First-principles data

Within r²SCAN, an O atom (bonded to 3 Ga; 3.76 Å from the defect) at an O vacancy holding one H (charge -1; as H on metal; the missing O was bonded to 3 In and 1 Ga; nearest metals Ga at 2.0 Å, Ga at 2.2 Å, In at 2.3 Å, In at 2.3 Å and In at 2.9 Å) in InGaZnO$_4$ with an amorphous structure (remark: not checked against measurements; a learned potential made the glass; metals trap two of the electrons, and in HSE06 such forms are almost never as stable as charge +1; includes a lasting rearrangement of the glass; without the cell's charged background, about 0.2 eV higher per unit of positive charge; with the core hole its sign may differ) is found to have an initial-state O 1s binding-energy shift (relative to its element's mean in the defect-free film) of 0.66 eV and an initial-state O 1s binding-energy shift (relative to the same atom without the defect) of -0.07 eV.